Simulation summary

| Compound | Space group | System | Functional | Remark | Result |
|---|---|---|---|---|---|
| CdHg₈PbTl₂Rb₄S₁₆ | #22 | silver interstitial defect | r2SCAN+rVV10 | - | E_bind (single Ag interstitial) -0.32 eV; relaxation volume Ω_rel of an interstitial silver atom 26.0 Å^3; M_tot(host cell + one Ag atom) − M_tot(host cell) 1 μB |
| ordered In₂Se₁.₇₅S₁.₂₅ | #44 | silver interstitial defect | r2SCAN+rVV10 | may include the filling of a band | E_bind (single Ag interstitial) 0.12 eV |
| SnMg₂₅Se₂₇ | #8 | silver interstitial defect | r2SCAN+rVV10 | may include the filling of a band | E_bind (single Ag interstitial) 0.43 eV |
| ReTaO₆ | #4 | silver interstitial defect | r2SCAN | may include the filling of a band | E_bind (single Ag interstitial) -0.27 eV |
| SnIn₈Hg₂Se₃S₁₃ | #160 | silver interstitial defect | r2SCAN+rVV10 | may include the filling of a band | E_bind (single Ag interstitial) -0.16 eV |
| Zr₃CdSe₃S₄ | #148 | silver interstitial defect | r2SCAN+rVV10 | may include the filling of a band | E_bind (single Ag interstitial) -0.52 eV |
| Ga₈Zn₆PbSe₂₀ | #82 | silver interstitial defect | r2SCAN+rVV10 | may include the filling of a band | E_bind (single Ag interstitial) -0.13 eV |
| Cd₉Te₇Se₂ | #216 | silver interstitial defect | r2SCAN+rVV10 | may include the filling of a band | E_bind (single Ag interstitial) 0.01 eV |
| ordered ZrSe₀.₅S₁.₅ | #166 | silver interstitial defect | r2SCAN+rVV10 | may include the filling of a band | E_bind (single Ag interstitial) -0.05 eV |
| Mg4In4SiTe12 | C2 | interstitial Ag | r2SCAN+rVV10 | may include the filling of a band | E_bind (single Ag interstitial) 0.07 eV |
| Sn₂In₂CdSe₂S₆ | #44 | silver interstitial defect | r2SCAN+rVV10 | may include the filling of a band | E_bind (single Ag interstitial) -0.07 eV |
| SnIn₄Se₂S₆ | #8 | silver interstitial defect | r2SCAN+rVV10 | may include the filling of a band | E_bind (single Ag interstitial) 0.08 eV |
| LiTlCd2Te4 | Pmn21 | interstitial Ag | r2SCAN+rVV10 | with one Li atom pushed out of its site, may include the filling of a band | E_bind (single Ag interstitial) -0.70 eV |
| HfSeS | #216 | silver interstitial defect | r2SCAN+rVV10 | may include the filling of a band | E_bind (single Ag interstitial) -0.19 eV |
| MgHgGeTe4 | I-4 | interstitial Ag | r2SCAN+rVV10 | in a cell of 14 atoms, may include the filling of a band | E_bind (single Ag interstitial) -0.65 eV |
| BaTiP₂O₈ | #12 | silver interstitial defect | r2SCAN | may include the filling of a band | E_bind (single Ag interstitial) -2.17 eV |